formula; symmetry; case; method; result
In3GaSb4; I-42m; -; DFT (PBEsol); average volume per atom 33 Å3/atom
B6P2AsSb3; P3m1; -2.4% biaxial strain in the (10-10) plane; HISS; "calculated direct gap E_g,dir 1.328 eV; strain energy per atom 20.59 meV/atom; avg. in-plane stress (+ = tension) -9.863 GPa"